First-principles data

At the HSE06 level, orthorhombic CH₄FrN₃ (Pnma, orthorhombic) shows a calculated bandgap energy of 5.0 eV.